{"formula": "gaseous CoF(iPr-amd)", "case": "name: (N,N'-diisopropylacetamidinato)fluorocobalt", "xc": "ωB97M-V//ωB97X-D3(BJ)", "remark": "not a one-electron transition, so may not be a spectrum's first strong band", "Co 3d weight in the hole orbital created by vertical ionization [%]": 98, "root-mean-square orbital radius r_rms of the electron removed by vertical ionization [Å]": 0.7}